Simulation summary

Crystal & Space group & Theory & Theoretical band gap in the photodiode [eV] \\
\hline
In7Te10 & R32 & HSE06, with r2SCAN's spin-orbit correction & 1.61 \\